Relaxed structures from a DFT study of Rh on Si's site in SiC (P63mc); 4H polytype, on the hexagonal site of Si

They can include metastable forms, forms that only their symmetry keeps from distorting, and reference structures, such as a clean host or a free molecule. Many lattices were held, and may come from another functional. Learned potentials proposed many of the starting structures, and made any amorphous part.

A supercell with the defect (80 C, 1 Rh and 79 Si atoms, charge -1, net moment 2 μB), relaxed in HSE06:
160
Lattice="-6.1558 10.6622 0 7.6948 -2.6655 -10.0772 -12.3116 -5.3311 0" pbc="T T T"
Si -4.615 2.662 -10.059
Si -1.54 2.67 -10.056
Si -3.071 5.314 -10.063
C -6.158 -5.331 -8.192
C -3.077 -5.331 -8.192
C -7.696 -2.666 -8.19
C -4.616 -2.663 -8.193
C -1.535 -2.663 -8.194
C 1.54 -2.666 -8.189
C 4.616 -2.668 -8.192
C -9.235 0 -8.186
C -6.163 0 -8.191
C -3.075 0.004 -8.193
C 0.002 0 -8.187
C 3.074 0.001 -8.194
C -10.775 2.667 -8.188
C -7.7 2.662 -8.189
C -4.634 2.655 -8.161
C -1.522 2.658 -8.159
C 1.542 2.665 -8.183
C -6.152 5.331 -8.193
C -3.076 5.343 -8.165
C 0 5.332 -8.184
Si -4.619 -6.218 -7.557
Si -6.157 -3.554 -7.56
Si -3.075 -3.551 -7.566
Si 0 -3.556 -7.56
Si -7.696 -0.89 -7.557
Si -4.618 -0.88 -7.569
Si -1.54 -0.887 -7.56
Si 1.537 -0.891 -7.559
Si 4.61 -0.893 -7.566
Si -9.238 1.779 -7.556
Si -3.079 1.78 -7.553
Si 3.079 1.775 -7.557
Si -7.691 4.44 -7.565
Si -4.616 4.439 -7.555
Si -1.54 4.441 -7.552
Si 1.537 4.442 -7.556
Si -0.003 7.109 -7.556
Si -6.164 1.773 -7.547
Si 0.005 1.774 -7.545
Si -3.079 7.11 -7.549
C -7.712 -6.227 -5.688
C -9.234 -3.556 -5.661
C -6.16 -3.553 -5.672
C -3.072 -3.547 -5.68
C -10.773 -0.888 -5.659
C -7.698 -0.89 -5.661
C -4.619 -0.874 -5.686
C -1.542 -0.887 -5.664
C 1.532 -0.89 -5.664
C -12.314 1.78 -5.66
C -9.239 1.779 -5.66
C -6.164 1.775 -5.655
C -3.077 1.779 -5.657
C 0.005 1.775 -5.651
C -10.776 4.446 -5.666
C -7.687 4.439 -5.68
C -4.617 4.442 -5.658
C -1.537 4.445 -5.655
C -6.157 7.107 -5.664
C -3.082 7.109 -5.656
Si -4.613 -2.66 -5.063
Si -9.23 5.341 -5.052
Si -6.169 -5.332 -5.037
Si -10.769 -2.665 -5.035
Si -7.691 -2.669 -5.037
Si -1.54 -2.664 -5.04
Si -12.311 0.005 -5.036
Si -9.233 0.003 -5.037
Si -6.155 -0.001 -5.042
Si -3.081 0.002 -5.039
Si -0.002 -0.001 -5.035
Si 3.075 -0.004 -5.04
Si -10.775 2.677 -5.035
Si -7.698 2.671 -5.04
Si -4.619 2.665 -5.039
Si -1.537 2.668 -5.036
Si -6.156 5.331 -5.037
Si -3.078 5.332 -5.037
Si -4.619 7.997 -5.037
Si -1.544 8.001 -5.037
C -9.268 -5.333 -3.15
C -4.586 -2.553 -3.22
C -6.156 0.006 -3.152
C -7.69 2.664 -3.151
C -12.464 5.251 -3.205
C -9.117 5.309 -3.202
C -7.682 8.003 -3.152
C -10.772 -2.663 -3.146
C -7.698 -2.67 -3.148
C -12.307 0.003 -3.147
C -9.233 0.002 -3.148
C -3.068 0.017 -3.149
C -0.008 0.002 -3.147
C -13.867 2.642 -3.148
C -10.777 2.674 -3.145
C -4.617 2.664 -3.148
C -1.534 2.672 -3.147
C -6.132 5.333 -3.147
C -3.073 5.324 -3.147
C -4.618 7.995 -3.148
Si -7.716 -4.457 -2.519
Si -10.785 -4.442 -2.52
Si -12.307 -1.772 -2.52
Si -9.229 -1.776 -2.52
Si -6.152 -1.782 -2.522
Si -3.065 -1.772 -2.523
Si -13.853 0.881 -2.52
Si -10.77 0.898 -2.52
Si -7.693 0.89 -2.52
Si -4.612 0.887 -2.521
Si -1.539 0.896 -2.52
Si -15.392 3.553 -2.523
Si -12.335 3.555 -2.518
Si -9.233 3.564 -2.514
Si -6.152 3.56 -2.521
Si -3.077 3.552 -2.521
Rh -10.779 6.221 -2.535
Si -7.675 6.23 -2.514
Si -4.606 6.219 -2.519
Si -6.154 8.888 -2.519
C -10.775 -4.442 -0.623
C -12.309 -1.775 -0.624
C -9.23 -1.777 -0.623
C -6.147 -1.783 -0.626
C -13.85 0.886 -0.623
C -10.769 0.892 -0.623
C -7.69 0.888 -0.624
C -4.615 0.887 -0.624
C -1.538 0.89 -0.623
C -15.392 3.553 -0.625
C -12.318 3.55 -0.619
C -9.229 3.558 -0.62
C -6.154 3.555 -0.624
C -3.077 3.553 -0.624
C -13.855 6.214 -0.62
C -7.688 6.219 -0.617
C -4.613 6.22 -0.621
C -9.231 8.884 -0.625
C -6.154 8.886 -0.621
C -10.771 6.207 -0.453
Si -10.771 -2.666 -0.004
Si -7.688 -2.672 -0.007
Si -12.31 0.002 -0.004
Si -9.231 0.001 -0.005
Si -6.153 -0.008 -0.005
Si -3.079 -0.007 -0.005
Si -0.002 -0.001 -0.001
Si -13.853 2.666 -0.003
Si -10.773 2.673 -0.006
Si -7.696 2.667 -0.003
Si -4.619 2.664 -0.005
Si -1.538 2.665 -0.003
Si -15.39 5.329 -0.002
Si -6.156 5.332 0.001
Si -3.078 5.329 -0.002
Si -7.698 7.994 -0.002
Si -4.617 7.996 -0.001

A supercell with the defect (80 C, 1 Rh and 79 Si atoms, charge -1), relaxed in HSE06:
160
Lattice="-6.1558 10.6622 0 7.6948 -2.6655 -10.0772 -12.3116 -5.3311 0" pbc="T T T"
Si -4.63 2.658 -10.051
Si -1.554 2.673 -10.068
Si -3.079 5.319 -10.065
C -6.157 -5.332 -8.19
C -3.077 -5.332 -8.194
C -7.696 -2.67 -8.187
C -4.617 -2.665 -8.193
C -1.533 -2.663 -8.197
C 1.541 -2.666 -8.191
C 4.616 -2.666 -8.189
C -9.237 -0.002 -8.185
C -6.167 -0.005 -8.188
C -3.076 0.003 -8.194
C 0.001 0.001 -8.191
C 3.076 -0.001 -8.192
C -10.777 2.665 -8.188
C -7.704 2.658 -8.188
C -4.641 2.651 -8.156
C -1.53 2.66 -8.169
C 1.54 2.664 -8.187
C -6.152 5.331 -8.194
C -3.079 5.343 -8.168
C -0.001 5.331 -8.188
Si -4.619 -6.22 -7.556
Si -6.156 -3.557 -7.555
Si -3.072 -3.551 -7.57
Si 0.002 -3.556 -7.563
Si -7.699 -0.895 -7.554
Si -4.619 -0.883 -7.568
Si -1.539 -0.887 -7.563
Si 1.538 -0.891 -7.56
Si 4.613 -0.892 -7.559
Si -9.241 1.776 -7.554
Si -3.082 1.779 -7.554
Si 0.001 1.775 -7.551
Si 3.077 1.773 -7.556
Si -7.69 4.437 -7.569
Si -4.617 4.437 -7.555
Si -1.542 4.442 -7.556
Si 1.535 4.441 -7.558
Si -0.004 7.108 -7.556
Si -6.17 1.768 -7.544
Si -3.079 7.11 -7.55
C -7.704 -6.224 -5.676
C -9.232 -3.557 -5.66
C -6.152 -3.555 -5.663
C -3.065 -3.546 -5.686
C -10.774 -0.889 -5.661
C -7.698 -0.894 -5.659
C -4.618 -0.874 -5.686
C -1.539 -0.884 -5.667
C 1.536 -0.889 -5.664
C -12.313 1.78 -5.66
C -9.24 1.777 -5.659
C -6.166 1.772 -5.653
C -3.077 1.78 -5.659
C 0.004 1.776 -5.656
C -10.772 4.444 -5.666
C -7.682 4.435 -5.687
C -4.616 4.442 -5.659
C -1.537 4.445 -5.659
C -6.153 7.108 -5.667
C -3.079 7.11 -5.657
Si -4.601 -2.659 -5.058
Si -9.223 5.341 -5.063
Si -6.157 -5.334 -5.025
Si -10.768 -2.666 -5.036
Si -7.687 -2.672 -5.033
Si -1.535 -2.662 -5.045
Si -12.311 0.004 -5.037
Si -9.234 0 -5.037
Si -6.155 -0.003 -5.042
Si -3.079 0.004 -5.039
Si 0 0.001 -5.038
Si 3.079 -0.003 -5.036
Si -13.852 2.669 -5.033
Si -10.775 2.675 -5.034
Si -7.698 2.67 -5.042
Si -4.62 2.665 -5.039
Si -1.537 2.669 -5.039
Si -6.154 5.331 -5.041
Si -3.077 5.331 -5.039
Si -4.615 7.997 -5.039
C -4.566 -2.541 -3.214
C -6.152 0.008 -3.153
C -7.688 2.668 -3.153
C -12.445 5.245 -3.179
C -9.114 5.311 -3.224
C -6.131 5.337 -3.15
C -7.676 8.012 -3.157
C -9.26 -5.331 -3.147
C -10.768 -2.661 -3.147
C -7.689 -2.673 -3.144
C -12.305 0.006 -3.148
C -9.231 0.002 -3.148
C -3.061 0.027 -3.15
C -0.003 0.007 -3.149
C -13.864 2.642 -3.145
C -10.777 2.673 -3.145
C -4.615 2.667 -3.149
C -1.53 2.677 -3.148
C -3.072 5.325 -3.148
C -4.613 7.998 -3.149
Si -7.708 -4.459 -2.508
Si -10.78 -4.439 -2.52
Si -12.304 -1.768 -2.521
Si -9.224 -1.776 -2.52
Si -6.143 -1.779 -2.52
Si -3.054 -1.76 -2.523
Si -13.852 0.881 -2.519
Si -10.767 0.898 -2.52
Si -7.691 0.893 -2.523
Si -4.609 0.891 -2.522
Si -1.534 0.903 -2.521
Si -12.331 3.548 -2.508
Si -15.389 3.553 -2.52
Si -9.234 3.568 -2.523
Si -6.151 3.564 -2.523
Si -3.075 3.554 -2.521
Rh -10.765 6.229 -2.537
Si -7.677 6.237 -2.526
Si -4.604 6.222 -2.521
Si -6.148 8.893 -2.522
C -10.78 -4.444 -0.623
C -12.311 -1.777 -0.625
C -9.231 -1.777 -0.624
C -6.152 -1.78 -0.626
C -13.855 0.882 -0.622
C -10.771 0.89 -0.624
C -7.692 0.89 -0.628
C -4.617 0.887 -0.625
C -1.541 0.89 -0.623
C -15.396 3.55 -0.623
C -12.324 3.546 -0.612
C -9.235 3.561 -0.627
C -6.156 3.555 -0.625
C -3.079 3.551 -0.624
C -13.864 6.212 -0.612
C -7.697 6.221 -0.626
C -4.617 6.218 -0.622
C -9.234 8.886 -0.624
C -6.158 8.885 -0.624
C -10.8 6.211 -0.457
Si -10.773 -2.667 -0.004
Si -7.691 -2.673 -0.006
Si -12.313 0 -0.004
Si -9.231 0.001 -0.008
Si -6.155 -0.006 -0.007
Si -3.081 -0.006 -0.003
Si -0.006 -0.002 -0.001
Si -13.859 2.661 0.001
Si -10.776 2.672 -0.006
Si -7.699 2.669 -0.008
Si -4.62 2.663 -0.004
Si -1.54 2.664 -0.001
Si -15.398 5.325 0
Si -6.163 5.331 -0.003
Si -3.082 5.326 0
Si -7.702 7.994 -0.005
Si -4.622 7.994 -0.001
